Computed values

In4AlSb5 (R3m) was studied in DFT-r2SCAN, where its direction-averaged hole mass mh (harmonic mean) equals 0.058 m_0.

Within DFT (LDA), cesium azide (P4/mmm) is found to have a direction-averaged hole mass mh (harmonic mean) of 1.704 m_0.

Within DFT (LDA), CaOF (C2/m) (remark: doubtful) is found to have a direction-averaged hole mass mh (harmonic mean) of 7.575 m_0.

Within DFT-PBEsol, Ca2Zn3O5 (R3m) is found to have a direction-averaged hole mass mh (harmonic mean) of 1.001 m_0.

Within WC, NaGaSe2 (R-3m) is found to have a direction-averaged hole mass mh (harmonic mean) of 0.476 m_0.

Within DFT-PBEsol, AgF2H (P63/mmc) (remark: doubtful) is found to have a direction-averaged hole mass mh (harmonic mean) of 5.343 m_0.

SrCaSn2Te3S (Pm) was studied in vdW-DF2, where its direction-averaged hole mass mh (harmonic mean) equals 0.429 m_0 and its mixing energy relative to SrCaSn2Te4 and SrCaSn2S4 in the P2/m structure equals 22.34 meV/atom.

Rb4RhO4 (C2/m) was studied in DFT-PBEsol (remark: doubtful), where its direction-averaged hole mass mh (harmonic mean) equals 5.558 m_0.

KZnSH (R-3m) was studied in DFT-r2SCAN, where its direction-averaged hole mass mh (harmonic mean) equals 0.819 m_0.

Ba3Se2Te (P-3m1) was studied in WC, where its direction-averaged hole mass mh (harmonic mean) equals 0.500 m_0.

Within DFT-r2SCAN, CdHgSeTe (P-6m2) is found to have a direction-averaged hole mass mh (harmonic mean) of 0.234 m_0.

BeInAlTe4 (I-4) was studied in mTASK, where its direction-averaged hole mass mh (harmonic mean) equals 0.328 m_0.

Within DFT-r2SCAN, magnesium germanium nitride (P63/mmc) is found to have a direction-averaged hole mass mh (harmonic mean) of 1.079 m_0.

Cd4SnS5 (Imm2) was studied in DFT-r2SCAN, where its direction-averaged hole mass mh (harmonic mean) equals 2.856 m_0.

Mo2O2BrCl7 (P1) was studied in HSE06+D3(BJ) (remark: doubtful), where its direction-averaged hole mass mh (harmonic mean) equals 6.387 m_0.

Within DFT-PBEsol, tristrontium silicate (P-43m) (remark: doubtful) is found to have a direction-averaged hole mass mh (harmonic mean) of 1.288 m_0.

scandium aluminate (R3c) was studied in vdW-DF3-opt2, where its direction-averaged hole mass mh (harmonic mean) equals 1.117 m_0, its VRH shear modulus G equals 101.8 GPa, its modulus of elasticity (Hill average) equals 258.4 GPa, its elastic stiffness coefficient c11 equals 377.2 GPa, its elastic stiffness coefficient c12 equals 173.5 GPa and its elastic stiffness coefficient c13 equals 97.40 GPa. When ScAlO3 (perovskite, Pnma) is measured, the shear modulus is 140 GPa (isotropic aggregate).

Mg5STe4 (R3m) was studied in DFT-PBEsol, where its direction-averaged hole mass mh (harmonic mean) equals 0.474 m_0, its VRH shear modulus G equals 12.22 GPa, its modulus of elasticity (Hill average) equals 33.15 GPa, its elastic stiffness coefficient c11 equals 57.70 GPa and its elastic stiffness coefficient c12 equals 29.30 GPa.

Within TASK, Ti3Pt3GeSi2 (Imm2) is found to have a direction-averaged hole mass mh (harmonic mean) of 0.625 m_0.

Within DFT (LDA), Sc4In3N7 (R3m) is found to have a direction-averaged hole mass mh (harmonic mean) of 0.417 m_0.

Within rVV10, CuC2NH2I (P-1) (remark: doubtful) is found to have a direction-averaged hole mass mh (harmonic mean) of 0.947 m_0.

barium metaniobate (C2/m) was studied in DFT-r2SCAN (remark: doubtful), where its direction-averaged hole mass mh (harmonic mean) equals 1.402 m_0.

LuScSe2BrCl (Pmm2) was studied in r2SCAN+D3(BJ) (remark: doubtful), where its direction-averaged hole mass mh (harmonic mean) equals 0.609 m_0.

Li2Be2PBi (P4mm) was studied in AK13, where its direction-averaged hole mass mh (harmonic mean) equals 0.289 m_0.

Within EV93, MgGeF4 (Amm2) is found to have a direction-averaged hole mass mh (harmonic mean) of 2.225 m_0.

Within DFT-PBEsol, Na2LiPSe4 (I-4) is found to have a direction-averaged hole mass mh (harmonic mean) of 0.872 m_0.

Within WC, YGa6AlN8 (P-42m) is found to have a direction-averaged hole mass mh (harmonic mean) of 2.056 m_0.

Within DFT-PBEsol, CaSrSTe (R3m) is found to have a direction-averaged hole mass mh (harmonic mean) of 0.390 m_0, a VRH shear modulus G of 28.98 GPa, a modulus of elasticity (Hill average) of 71.84 GPa, an elastic stiffness coefficient c11 of 80.71 GPa and an elastic stiffness coefficient c12 of 25.18 GPa.

Within rev-vdW-DF2, Pb3HgSe2Te2 (P3m1) (remark: doubtful) is found to have a direction-averaged hole mass mh (harmonic mean) of 0.208 m_0.

Within DFT-r2SCAN, Sc5InN6 (P-3m1) is found to have a direction-averaged hole mass mh (harmonic mean) of 0.396 m_0, a VRH shear modulus G of 146.8 GPa, a modulus of elasticity (Hill average) of 356.6 GPa, an elastic stiffness coefficient c11 of 425.4 GPa and an elastic stiffness coefficient c12 of 107.5 GPa.

CaSr3S4 (P4/mmm) was studied in MGGAC, where its direction-averaged hole mass mh (harmonic mean) equals 0.617 m_0.

GaAlB2P4 (Pm) was studied in DFT-r2SCAN, where its direction-averaged hole mass mh (harmonic mean) equals 0.299 m_0.